{"formula": "chalcopyrite BeSiAs2", "sg": "I-42d", "xc": "a calculation of effective masses (r2SCAN on HSE06's structure, without spin-orbit coupling)", "effective electron mass mn* in the direction of lowest mass [m0]": 0.30, "electron effective mass in the heaviest direction [m0]": 0.37, "m*_DOS,e [m0]": 1.03, "CB to CB+1 separation ΔE at the CBM k-point [eV]": 0.23, "minimum energy separation to the next conduction band for states near the CBM [eV]": 0.00, "absolute CBM offset between spin channels [eV]": 0.00}
{"formula": "Bi3W2SbO12", "sg": "#1", "xc": "r2SCAN meta-GGA", "effective electron mass mn* in the direction of lowest mass [m0]": 0.73, "electron effective mass in the heaviest direction [m0]": 17.41, "CB to CB+1 separation ΔE at the CBM k-point [eV]": 0.93, "minimum energy separation to the next conduction band for states near the CBM [eV]": 0.83, "absolute CBM offset between spin channels [eV]": 0.00, "hole effective mass in the lightest direction [m0]": 2.19}
{"formula": "potassium tellurate(IV)", "sg": "#147", "xc": "r2SCAN meta-GGA", "effective electron mass mn* in the direction of lowest mass [m0]": 1.08, "electron effective mass in the heaviest direction [m0]": 1.79, "CB to CB+1 separation ΔE at the CBM k-point [eV]": 1.15, "minimum energy separation to the next conduction band for states near the CBM [eV]": 0.74, "absolute CBM offset between spin channels [eV]": 0.00, "hole effective mass in the lightest direction [m0]": 1.76}
{"formula": "BaPb3Te4", "sg": "R-3m", "xc": "r2SCAN+rVV10", "effective electron mass mn* in the direction of lowest mass [m0]": 0.19, "electron effective mass in the heaviest direction [m0]": 1.83, "CB to CB+1 separation ΔE at the CBM k-point [eV]": 0.47, "minimum energy separation to the next conduction band for states near the CBM [eV]": 0.40, "absolute CBM offset between spin channels [eV]": 0.00, "hole effective mass in the lightest direction [m0]": 0.34}